First-principles data

At the PBEsol level, the tetragonal Mn₄CaGe₆ (001) surface (I-42m, #121) (t_film = 8.7 Å) shows a surface formation energy of 1.51 J/m^2.

According to PET-MAD-S 1.6+D3(BJ) (machine-learned potential), trigonal TlMgCsCl₆ (P312, #149) has a lowest optical-branch frequency at the BZ center (negative for an imaginary mode) of 53.54 1/cm.

At the HSE06 level, substitutional zirconium on the hafnium site (site 1 of 2) in hexagonal Hf₄C₂SbAs (P-6m2, #187) (1/16 substitution) shows a substitution energy of -0.12 eV.

At the MS-B86bl level, the monoclinic Hf₆C₃N₂O (100) surface (C2/m, #12) (t_film = 13.7 Å) (remark: doubtful: it includes the strain energy of another functional's geometry) shows a surface formation energy of 1.89 J/m^2.